We ran HISS on a near-interface Ga dangling bond (3 × N back bonds) with NH₂ added, SiO₂ on polar GaN faces (0.7 Å deep in GaN, interface 1, Ga-face (0001) GaN/SiO₂) (remark: one site in one model; a metastable level in HSE06; a lower structure may be missing; the passivant also bonds to other atoms; its depth differs with its charge; the same calculation in HSE06 missed its lab check) and found that its (+2/+1) charge transition level above the VBM of GaN is 1.32 eV and its (+1/0) charge transition level above the VBM of GaN is 0.85 eV.